Computed values

hydroxylated low-quartz SiO2(0001) with 9.7 geminal Si-OH per nm², etch step (*O)2Si(OH)2 + HF(g) + NH3(g) → (*O)2SiF(OH) + H2O(g) + NH3(g) (HF replacing OH, with NH3 as the proton's relay), in-plane supercell area: 1.44 nm2 | HSE06-D3(BJ)//r²SCAN+rVV10 (remark: r2SCAN+rVV10 missed its lab check on barriers; a barrierless path may exist; a higher saddle may lie on the way; the saddle covers only a later part of the step; the saddle may be that of another motion) | E(TS) − E(adsorbed state): 0.89 eV | E_TS − E_separated reactants: -0.44 eV | E_a,overall (largest rise from any state to a later one, incl. desorption): 1.26 eV